First-principles data

Calculations on SnPS3 [R-3] (-3% uniaxial deformation along [11-20], cell otherwise fixed) with r2SCAN+rVV10 yield an E_strained − E_unstrained of 3.907 meV/atom and a uniaxial stress σ (positive in tension) of -1.807 GPa.
Calculations on Ca3In6BiSb2 [C2/m] with DFT-HSE06 yield a formation enthalpy of -0.4 eV atom⁻¹.
With DFT-r2SCAN, we obtain for Au2CdGeSe2Te2 [Fmm2] (lattice fixed to that of Ag2CdGeSe2Te2) (remark: without LO-TO splitting) a highest optical phonon frequency at Γ of 222 cm^-1.
With rev-vdW-DF2, we obtain for Sr2FeAgO6 [R-3] (remark: doubtful: it includes the strain energy of another functional's geometry) a formation enthalpy of -1.8 eV atom⁻¹.
With DFT-r2SCAN, we obtain for Be3Zn3SeTe5 [P3m1] (remark: without LO-TO splitting) a highest optical phonon frequency at Γ of 509 cm^-1.
With DFT-HSE06, we obtain for Cd2Hg3S5 [R3m] a calculated smallest valence-to-conduction band gap at the same k-point of 0.911 eV.
With DFT-r2SCAN, we obtain for MnCo [Pmmn] (lattice fixed to that of MnIr) a calculated bandgap of 0.0 eV.
Calculations on Pt2Ge [I4/mmm] with DFT (LDA) yield an atomic volume of 16 Å^3/atom.
With r2SCAN+rVV10, we obtain for Au3Cu [P6_3/mmc] a formation enthalpy of 0.0 eV atom⁻¹. Measurements on Au3Cu (phase not stated) find a formation enthalpy of -16.1 kJ/mol (298 K).
With DFT-PBEsol, we obtain for YIn2GaN4 [Pmm2] a frequency of the lowest Γ-point optical mode (negative values denote imaginary frequencies) of 91.24 cm^-1.
With DFT-HSE06, we obtain for GaAlN2 [Pmmn] (pressure: 4 GPa) a calculated bandgap of 3.6 eV.
With r2SCAN+D3(BJ)-ATM, we obtain for HfZrSi2O8 [I-4m2] a static k value of 12.